crystal, space group, method, remark, mixing enthalpy with respect to Ama2 TiBr2I and Ama2 TiBr2Cl [meV atom⁻¹]
monoclinic Ti2Br4ICl, Pm, optPBE-vdW, doubtful: the cell and its end members may not have kept one structure, -3.675